Calculated properties

VN (vanadium nitride) (P-6m2, no. 187), Be impurity, rich limits from the elemental reference phases or the onset of spontaneous vacancy formation, neglecting secondary compound phases
functional: r2SCAN meta-GGA
remark: this method missed its lab check; a structure wasn't relaxed in its final electronic state; this route is in doubt
equilibrium E_a for V-vacancy-assisted diffusion from the ground-state site, V-rich: 7.70 eV
equilibrium activation energy Q for diffusion via N vacancies in the V-rich limit, measured from its lowest-energy site: 5.36 eV
equilibrium activation energy Q for diffusion via V vacancies in the N-rich limit, measured from its lowest-energy site: 3.39 eV
equilibrium E_a for N-vacancy-assisted diffusion from the ground-state site, N-rich: 11.88 eV